First-principles data

Formula	Space group	System	Functional	Remark	Isotropic ⁴³Ca hyperfine coupling a [MHz]	Axial ⁴³Ca hyperfine coupling b (A∥ = a + 2b) [MHz]
wurtzite AlN	-	Ca atom occupying an Al lattice site adjacent to an O atom occupying a N lattice site (Ca(Al)–O(N)), charge +1, spin 1/2, about C1 symmetry, nucleus: Ca with 4 N at 2.16 to 2.86 Å and 1 O at 2.20 Å, part of the defect, 2.22 Å from the atom with the most spin	PBEsol on HSE06 geometries	the isotropic part lacks core polarization	3.07	-7.26
alpha-Al2O3	R-3c	Ca atom occupying an Al lattice site adjacent to interstitial Cu (Ca(Al)–Cu(i)), charge -1, spin 1/2, about C3 symmetry, nucleus: Ca with 9 O at 2.04 to 2.80 Å, part of the defect, 2.7 Å from the atom with the most spin	HSE06	this charge is never the stable one; the isotropic part lacks core polarization	-1.01	-0.08